silicon under +0.35% strain with gallium impurities at a concentration of 1×10¹⁶/cm³ by effective-mass theory with HSE06 parameters -> root-mean-square radius 2.40 nm